Ga₂HgI₈Rb (P3̄, no. 147) / r2SCAN+rVV10 shifted to the HSE06 gap / limiting efficiency of a 0.5-micrometre-thick solar cell based on the direct absorption spectrum: 5.8 %